First-principles data

## [1-10] asymmetric tilt boundary Σ3(11-1)/(-1-15) in BCC Nb
r²SCAN results
shortest Nb-Nb contact: 2.55 Å